First-principles data

transition-state theory on RPBE//r2SCAN+rVV10 run on H-terminated Si(001)-(2×1) under −3.0% in-plane strain, reaction Si3H8(g) + H* → SiH3* + Si2H6(g) (exchange with a surface group; the molecule's Si atom gives one of its own H atoms to the leaving group, and takes the surface's) at a surface Si atom, 2.22 nm² supercell (remark: not checked against measurements; a higher saddle may lie on the way; a lower path may exist) finished: base-10 logarithm of the per-site rate (s⁻¹, per free site) of barrier crossing from the gas at 1 Torr and 400 °C = -13.0, base-10 logarithm of the per-site rate (s⁻¹, per free site) of barrier crossing from the gas at 1 Torr and 600 °C = -9.6, base-10 logarithm of the per-site rate (s⁻¹, per free site) of barrier crossing from the gas at 1 Torr and 800 °C = -7.4, base-10 logarithm of the per-site rate (s⁻¹, per free site) of barrier crossing from the gas at 1 Torr and 1000 °C = -5.9
transition-state theory on rev-vdW-DF2//r2SCAN+rVV10 run on clean 2×1-reconstructed Si(001) with two top layers of Ge, reaction SiHCl3(g) → SiHCl2* + Cl* (dissociative adsorption; the two halves go to the two atoms of one dimer) at whichever two nearby dimer atoms give the lowest path (bare Ge and bare Ge), 2.36 nm² supercell (remark: r2SCAN+rVV10 missed its lab check on barriers) finished: base-10 logarithm of the per-site rate (s⁻¹, per free site) of barrier crossing from the gas at 1 Torr and 400 °C = -0.3, base-10 logarithm of the per-site rate (s⁻¹, per free site) of barrier crossing from the gas at 1 Torr and 600 °C = 0.0, base-10 logarithm of the per-site rate (s⁻¹, per free site) of barrier crossing from the gas at 1 Torr and 800 °C = 0.3, base-10 logarithm of the per-site rate (s⁻¹, per free site) of barrier crossing from the gas at 1 Torr and 1000 °C = 0.5, log10 k_ads→TS (k in s⁻¹) at 400 °C = 8.4, log10 k_ads→TS (k in s⁻¹) at 600 °C = 9.1
transition-state theory on RPBE//r2SCAN+rVV10 run on α-cristobalite SiO₂(101) with 4.9 Q3 silanols (single Si-OH) per nm², reaction O-SiMe3* + OH → O-SiMe2(OH)* + Me (ligand's substitution by a radical; following O-H* + SiMe3(NMe2) → O-SiMe3* + HNMe2; the grafted Si is bonded to one O of the surface), 1.63 nm² supercell (remark: not checked against measurements; a barrierless path may exist; other bonds change too) finished: base-10 logarithm of the per-site rate (s⁻¹, per free site) of barrier crossing from the gas at 1 Torr and 100 °C = -2.4, base-10 logarithm of the per-site rate (s⁻¹, per free site) of barrier crossing from the gas at 1 Torr and 200 °C = -1.3, base-10 logarithm of the per-site rate (s⁻¹, per free site) of barrier crossing from the gas at 1 Torr and 300 °C = -0.6, base-10 logarithm of the per-site rate (s⁻¹, per free site) of barrier crossing from the gas at 1 Torr and 400 °C = -0.1
transition-state theory on r2SCAN+rVV10 run on Cl-covered Ge(111), reaction GeH2(g) + Cl* → GeH2Cl* (insertion in a surface bond) at a surface Ge atom, 1.25 nm² cell (remark: not checked against measurements; other bonds change too; the saddle may be that of another motion) finished: base-10 logarithm of the per-site rate (s⁻¹, per free site) of barrier crossing from the gas at 1 Torr and 500 °C = 4.3, log10 k_ads→TS (k in s⁻¹) at 300 °C = 9.6, log10 k_ads→TS (k in s⁻¹) at 400 °C = 10.0, log10 k_ads→TS (k in s⁻¹) at 500 °C = 10.4
transition-state theory on rev-vdW-DF2//r2SCAN+rVV10 run on β-Si3N4(0001) with 6.0 OH and 6.0 NH per nm², etch step (*N)SiF3 + HCl(g) → *NH + SiClF3(g) (HCl breaking the last Si-N back bond; once the site has reacted with 2 HF), 1.50 nm² cell (remark: r2SCAN+rVV10 missed its lab check on barriers; the reference surface relaxed to a lower form; the surface is metastable, as it has a lower form) finished: log10 reaction rate (s⁻¹ per free site, from gas, 1 Torr, 25 °C) = -7.4, log10 reaction rate (s⁻¹ per free site, from gas, 1 Torr, 250 °C) = -3.3, log10 reaction rate (s⁻¹ per free site, from gas, 1 Torr, 600 °C) = -1.0, log10 of the elementary-step rate constant in s⁻¹ from the adsorbed state at T = 25 °C = -4.0, log10 of the elementary-step rate constant in s⁻¹ from the adsorbed state at T = 250 °C = 2.9, log10 of the elementary-step rate constant in s⁻¹ from the adsorbed state at T = 600 °C = 6.6
transition-state theory on RPBE//r2SCAN+rVV10 run on uncovered (110) surface of TiO₂ in the rutile structure, etch step SOCl2(g) → Cl (on 1 Ti) + SOCl (on 1 O and 1 Ti) (SOCl2 breaking its S-Cl bond), 1.15 nm² supercell (remark: not checked against measurements; sensitive to the slab's thickness) finished: log10 of the rate per empty site in s⁻¹ for gas-phase reactant at 1 Torr crossing the barrier at 600 °C = -4.9
transition-state theory on ωB97M-V//r2SCAN+rVV10 run on otherwise H-covered 4H-SiC(0001) with bilayer steps, reaction SiCl2(g) + CH3* → CH2(SiHCl2)* (insertion in a surface bond) at a surface C atom at a step's edge, a neighbouring C bears H, 2.62 nm² cell (remark: not checked against measurements) finished: base-10 logarithm of the per-site rate (s⁻¹, per free site) of barrier crossing from the gas at 1 Torr and 1100 °C = -5.4, base-10 logarithm of the per-site rate (s⁻¹, per free site) of barrier crossing from the gas at 1 Torr and 1350 °C = -4.2, base-10 logarithm of the per-site rate (s⁻¹, per free site) of barrier crossing from the gas at 1 Torr and 1600 °C = -3.3, log10 k_ads→TS (k in s⁻¹) at 1100 °C = 4.1
transition-state theory on rev-vdW-DF2//r2SCAN+rVV10 run on (101̄0) face of AlN with all outermost Al singly NH₂-terminated and all outermost N singly H-terminated, reaction N-AlMe2* + NH2 → N-AlMe(CH2)* + NH3 (hydrogen abstraction by a radical; following N-H* + AlMe3 → N-AlMe2* + CH4; the grafted Al is bonded to one N and one NH2 of the surface), cell area 0.93 nm² (remark: not checked against measurements) finished: log10 reaction rate (s⁻¹ per free site, from the gas, 1 Torr, 300 °C) = 4.9, log10 reaction rate (s⁻¹ per free site, from the gas, 1 Torr, 400 °C) = 4.7
transition-state theory on HSE06-D3(BJ)//r2SCAN+rVV10 run on clean GaAs(110) surface, reaction AsH3(g) → AsH2* + H* (dissociative adsorption; AsH2 goes to the Ga atom and H to the As atom) at two bonded surface atoms (bare Ga and bare As), 1.35 nm² supercell (remark: r2SCAN+rVV10 missed its lab check on barriers) finished: base-10 logarithm of the per-site rate (s⁻¹, per free site) of barrier crossing from the gas at 1 Torr and 400 °C = -0.6, base-10 logarithm of the per-site rate (s⁻¹, per free site) of barrier crossing from the gas at 1 Torr and 550 °C = 0.0, base-10 logarithm of the per-site rate (s⁻¹, per free site) of barrier crossing from the gas at 1 Torr and 700 °C = 0.5, log10 k_ads→TS (k in s⁻¹) at 400 °C = 3.7, log10 k_ads→TS (k in s⁻¹) at 550 °C = 5.3, log10 k_ads→TS (k in s⁻¹) at 700 °C = 6.4